According to DFT (PBE), Al7InN4P4 [No. 8] has a lattice constant a of 11.57 Å, a lattice constant b of 7.025 Å, a lattice constant c of 8.363 Å, a density of 3.213 g/cm³, a mean distance to the nearest neighbour of 2.054 Å and a β of the conventional cell of 132.7 °.

At the DFT (PBEsol) level, zinc germanium nitride [No. 160] (at 10 GPa) shows a lattice constant a of 3.126 Å, a lattice constant c of 15.48 Å, a density of 6.313 g/cm³, a mean distance to the nearest neighbour of 1.846 Å, a longest distance from N to its first shell of neighbours of 2.023 Å and a change in volume of -5.254 %.

At the DFT (PBEsol) level, Zn4SeS3 [No. 215] shows a lattice constant a of 5.425 Å, a density of 4.543 g/cm³ and a mean distance to the nearest neighbour of 2.339 Å.

According to DFT (PBE), Sc4Fe2InAl [Pmmm] (+1.2% biaxial strain in the (010) plane) has a lattice constant a of 3.256 Å, a lattice constant b of 6.384 Å, a lattice constant c of 7.086 Å, a density of 4.886 g/cm³, a mean distance to the nearest neighbour of 2.801 Å and a shortest distance from Fe to its first shell of neighbours of 2.707 Å.

According to DFT (PBEsol), Se2MoO9 [Cmmm] (at 9 GPa) has a lattice constant a of 6.735 Å, a lattice constant b of 12.12 Å, a lattice constant c of 3.621 Å, a density of 4.469 g/cm³ and a mean distance to the nearest neighbour of 1.782 Å.

As measured, NbGa3 (I4/mmm) has a = 3.79 Å (TiAl3 type (DO22)). According to DFT (PBEsol), D022 NbGa3 has a lattice constant a of 3.773 Å, a lattice constant c of 8.677 Å, a density of 8.120 g/cm³, a mean distance to the nearest neighbour of 2.668 Å, a shortest distance from Ga to its first shell of neighbours of 2.668 Å and a longest distance from Ga to its first shell of neighbours of 2.875 Å.

At the DFT (PBEsol) level, Mg14CuMnO16 [No. 123] shows a lattice constant a of 8.465 Å, a lattice constant c of 4.196 Å, a density of 3.947 g/cm³ and a mean distance to the nearest neighbour of 2.083 Å.

Experimentally, Ru (P63/mmc) has a = 2.706, c = 4.281 Å (single crystal, 293 K, X-ray diffraction) and a density of 12.2 g/cm³ (at STP). According to DFT (PBE), hcp ruthenium [No. 194] has a lattice constant a of 2.720 Å, a lattice constant c of 4.295 Å, a density of 12.20 g/cm³ and a mean distance to the nearest neighbour of 2.660 Å.